Cl occupying the oxygen site in underdense a-InGaZnO4 (ρ = 4.75 g cm⁻³) (oxygen position formerly bound to one zinc (2.06 Å) and two indium atoms (2.07, 2.09 Å)) was studied in r2SCAN (remark: a learned potential made the glass; not checked against measurements; one site in one model; one of its charges may have a lower form; the ion has left its site, so it's more like an interstitial near a neutral vacancy; includes a lasting rearrangement of the glass), where its charge-state transition level (+1/-1) under the CBM equals -0.33 eV.